Calculated properties

With ωB97M-V/C-PCM//B3LYP-D4, we obtain for the aqueous cleavage of the Si-N bond of Si(NH2)3-NHSi(OH)3 (a cluster model of silicon nitride) by acid hydrolysis with H3O⁺ (3 further explicit waters, etchant at 1 mol/L, associative path) (remark: this method missed its lab check; in ωB97M-V/SMD it lies below a neighboring minimum, so is no barrier from that side) a Gibbs free energy of the second transition state (H transfer) relative to the separated reactants at 25 °C of -15.9 kJ/mol. With hybrid DFT (HSE06), we obtain for substitutional yttrium on the zirconium site (Y_Zr) in monoclinic HfZrO4 [Pc] (atomically ordered alloy, global-minimum geometry for each charge state q) (remark: not checked against measurements) a ΔE_f (q = -1, E_F = E_VBM) at a hydrostatic volume change ΔV/V_0 = -1.5% of 138 meV, a ΔE_f (q = -1, E_F = E_VBM) at a hydrostatic volume change ΔV/V_0 = +1.5% of -128 meV, a ΔE_form (-2% biaxial strain, (001) plane, q = -1, E_F at VBM) of 228 meV, a ΔE_form (+2% biaxial strain, (001) plane, q = -1, E_F at VBM) of -192 meV, a ΔE^f (q = -1, E_F = E_v, σ ∥ [100], ε = -1%) of 7 meV and a ΔE^f (q = -1, E_F = E_v, σ ∥ [100], ε = +1%) of -5 meV. Calculations on a 3-atom Rh cluster on bare GaN(10-10) (lowest form found, unreacted with the surface) with DFT-PBEsol (remark: the same calculation in r2SCAN+rVV10 missed its lab check) yield a binding energy per atom relative to isolated adatoms (positive = bound) of 0.91 eV, a ΔE for detaching one adatom to infinite separation on the surface of 1.21 eV, a per-atom energy with the bulk metal as zero of 2.01 eV and a cluster binding energy per atom with respect to atoms in vacuum (> 0 if bound) of 4.67 eV. With RPBE, we obtain for one adsorbed Rh atom at an A-type step (square microfacet) of Rh(111) with an alternating Rh–Si step edge (remark: the same calculation in r2SCAN+rVV10 missed its lab check on barriers; the adatom is metastable, as it's lower once it enters or rearranges the surface; the added element's arrangement is assumed) a terrace hopping barrier, upper terrace of 0.128 eV, an edge-diffusion activation barrier at the lower step edge (hop mechanism) of 0.823 eV, a step-edge crossing barrier for a downward hop, referenced to the adatom at the upper edge of 0.556 eV, an ES barrier for descent by hopping, E_saddle(step) − E_saddle(terrace) of -0.319 eV, a downhill exchange barrier at the step, from the upper edge of 0.094 eV and an excess energy of the exchange-descent transition state over the terrace-diffusion transition state of -0.781 eV. With r2SCAN ΔSCF on r2SCAN+rVV10 geometries, we obtain for an N atom (in C12H33HfN4; bonded to 2 C and Hf; one of 3 alike) of reacted Hf(NEtMe)4 (turned into C12H33HfN4 (with H from the slab, on O)) on a-SiO2 functionalized with OH at 4.1 groups/nm² (coverage = 0.69/nm2) (remark: not checked against measurements; one small patch, and a learned potential made the glass; the surface is metastable, as it has a lower form; other products may be lower) a change in N 1s binding energy from its value for N bonded to 2 C and one Hf in tetrakis(ethylmethylamido)hafnium(IV) vapour of -0.66 eV, an initial-state contribution to the N 1s core-level shift relative to N bonded to 2 C and Hf in gas-phase Hf(NEtMe)4 of -0.10 eV and a N 1s final-state shift vs. N bonded to 2 C and Hf in TEMAHf vapor of -0.56 eV. Calculations on the reaction Si-O + NH3 → Si-NH2 + H-O of one molecule with one Si-O bond in fluorosilicate glass (SiOF) with 7% F (modelled as Si36F8O68) (at one 1.61 Å bond picked for a low transition state, with the attacked Si bonded to 1 F and 3 O, and the leaving O to 2 Si at an angle of 135° to the bond) with rev-vdW-DF2 on r2SCAN+rVV10 geometries (remark: not checked against measurements; the glass is a bond-switching model; other bonds change too) yield an E(pre-reaction complex) − E(empty glass) − E(free molecule) of -0.44 eV. With DFT (r2SCAN), we obtain for Ta segregant at the Σ3 (111)[1-10] STGB in bcc Mo (Γ = 1/0.69 atoms/nm²) (remark: not checked against measurements) an E_seg^FS (substitutional site in bulk Mo → most stable site on either fracture surface, negative = bound) of -0.06 eV. With HSE06 on r2SCAN+rVV10 geometries, we obtain for monolayer MoS2 on a polar monolayer of α-In2Se3-type Ga2S3 (2×2 on √3×√3 cells, rotated by 30°, the polar layer strained to fit, the polar layer's dipole away from MoS2, which lies on its sixfold side) (remark: not checked against measurements) a theoretical band-gap energy of 1.37 eV.